First-principles data

At the HSE06 on r²SCAN geometries level, a Ga atom (bonded to 4 O at 1.78 to 1.97 Å) in low-density amorphous InGaZnO₄ (5.53 g/cm³) (defect-free, melt-quenched sample 8) (remark: such values missed their lab check; a learned potential made the glass; the sign means little, as η is near 1) shows a quadrupole coupling C_Q of ⁷¹Ga of -22.5 MHz.
According to r2SCAN, the Ge_Al defect in alpha-Al₂O₃ has a unpaired electrons (charge +1) of 0.0, a unpaired electrons (charge -1) of 0.0, a unpaired electrons (charge -2) of 1, a unpaired electrons (charge -3) of 0.0 and a local moment on the Ge atom (charge -2, in its PAW sphere) of 0.40 μB.
According to PBEsol on r²SCAN geometries, one impact of a neutral 15 eV Ar atom on bromine-terminated silicon (100) in the 2×1 reconstruction (one Br at each end of every dimer) (incident along the normal, on a line that passes 0.93 Å from Br 2.1 Å above the top and 0.70 Å from Si at the top, slab at 0 K) (remark: not checked against measurements; one trajectory, not a mean) has a lasting energy change (of the relaxed slab and whatever left it, at rest, over the untouched slab and the free projectile) of 2.83 eV.
According to rev-vdW-DF2//r²SCAN+rVV10, SiPh(OMe)3 adsorbed on dried amorphous SiO2, with strained, exposed Si and 1.4 free OH per nm² (coverage 0.69 per nm², reacted: split into SiC8H11O2 (on O) and CH3O (on Si), 1 Si-O bond opened) (remark: the same calculation in r2SCAN+rVV10 missed its lab check; one small patch, and a learned potential made the glass; the surface is metastable, as it has a lower form; other products may be lower) has a reactive adsorption energy from the gas (negative if exothermic) of -1.91 eV.
At the rev-vdW-DF2 level, MoO₂Br₂* on Br-precovered Mo(110), 5.3 Br nm⁻² (supercell area of 1.12 nm²) (remark: the layer rearranges into a higher form than its reference, and a lower one may exist) shows a net Bader charge on the adsorbate of -2.24 e, a work function change on adsorption of 0.19 eV and a highest harmonic wavenumber of the adsorbate of 536 cm-1.
According to ωB97M-V//ωB97X-D3(BJ), the gas-phase electron-impact dissociative ionization SiN + e⁻ → N⁺ + Si + 2e⁻ (parent molecule: silicon mononitride) (remark: not checked against measurements) has a thermochemical threshold energy at 0 K of 19.11 eV.
According to r²SCAN ΔSCF on r²SCAN+rVV10 geometries, a C atom (bonded to 3 H and C; 2.4 Å above the adsorbate-free surface's top heavy atom) of intact adsorbed Si(OEt)4 on Ru(0001) surface with a 1/4 ML p(2×2) oxygen adlayer in hcp hollow sites (surface concentration Γ = 0.99 nm⁻²) (remark: its lab check passed, but had no case like this; the hole is probably overscreened in this small cell) has a core-level C 1s binding energy (from the Fermi level, calibrated to one measured line) of 284.85 eV.
According to r²SCAN+rVV10, a free-standing (001) film of 6 cation layers cut from monoclinic (P21/c) HfO2 (1×2 cell, bare) (remark: the same calculation in HSE06 missed its lab check; the k-mesh can miss a band edge) has an ionisation energy (from the bulk band edge, mean of both faces) of 8.06 eV.
At the HSE06 level, wurtzite GaN with Si on 6.25% of the cation sites and compensating vacancies on 2.08% of the cation sites (stress-free, one quasi-random Ga44Si3N48 cell) (remark: not checked against measurements) shows a longitudinal sound speed along c at open circuit of 8.22 km/s.